polar orthorhombic (Pca21) Hf0.5Zr0.5O2 with Sc on 12.5% of the cation sites and compensating vacancies on 3.12% of the O sites, stress-free, one quasi-random Hf14Zr14Sc4O62 cell, single domain, axis 1 the long one and 3 along the polarization as counted from fluorite; PBEsol (remark: not checked against measurements); elastic modulus C11: 313 GPa; elastic modulus C22: 379 GPa; elastic modulus C33: 389 GPa; elastic modulus C23: 131 GPa; elastic modulus C13: 104 GPa; elastic modulus C12: 137 GPa
zinc-blende GaP (space group F-43m), carbon incorporated on the gallium sublattice (C<sub>Ga</sub>), defect charge +1, concentration 1e20 cm⁻³, carrier-phonon scattering not included; PBEsol (partly with r2SCAN force constants) + T-matrix and Boltzmann transport (remark: the same calculation in r2SCAN missed its lab check on dopants that give free carriers; the defect's scattering is probably a little low); lattice thermal conductivity κ<sub>L</sub> at 200 K: 75.8 W m⁻¹ K⁻¹; lattice thermal conductivity κ<sub>L</sub> at 400 K: 40.4 W m⁻¹ K⁻¹; lattice thermal conductivity κ<sub>L</sub> at 600 K: 27.3 W m⁻¹ K⁻¹
amorphous In-Ga-O with In:Ga = 3:1, O atom (bonded to 2 In and 1 Ga; to 3 In and 1 Ga without the defect; 3.45 Å from the defect) at an O vacancy (charge 0; the missing O was bonded to 3 In and 1 Ga; nearest metals In at 1.9 Å, In at 2.2 Å, In at 2.5 Å, Ga at 3.1 Å and Ga at 3.5 Å); LAK on r2SCAN geometries (remark: such values missed their lab check; a learned potential made the glass; it may ionize in a larger cell; includes a lasting rearrangement of the glass); oxygen-17 quadrupolar coupling C_Q: 4.12 MHz
breakup of the free negative ion SiCl<sub>2</sub>(OH)<sub>2</sub>⁻ into SiCl(OH)<sub>2</sub> and Cl⁻ fragments; ωB97M-V//ωB97X-D3(BJ) (remark: not checked against measurements); energy of dissociation at 0 K: 1.50 eV